formula & system & theory & remark & C_Q(¹⁷O) [MHz] \\
\hline
amorphous InGaZnO_x (In/Ga/Zn molar ratio 1/4/1) & O atom (bonded to 1 In, 2 Ga and 1 Zn; 2.51 Å from the defect) at an O vacancy holding two H (charge 0; as two H on metals; the missing O was bonded to 1 In, 1 Ga and 1 Zn; nearest metals Zn at 2.1 Å, Ga at 2.2 Å, In at 2.6 Å, Ga at 2.8 Å and Zn at 3.1 Å) & HSE06 on r2SCAN geometries & such values missed their lab check; a learned potential made the glass & 1.69 \\
amorphous InGaZnO_x (In/Ga/Zn molar ratio 1/1/2) & O atom (bonded to 1 In and 3 Zn; 2.98 Å from the defect) at an O vacancy holding two H (charge +2; as one H on metal and a hydroxyl; the missing O was bonded to 1 Ga and 2 Zn; nearest metals Ga at 1.9 Å, Zn at 2.0 Å, Zn at 2.5 Å, Ga at 3.3 Å and Zn at 3.4 Å) & LAK on r2SCAN geometries & such values missed their lab check; a learned potential made the glass; the sign means little, as η is near 1 & -1.99 \\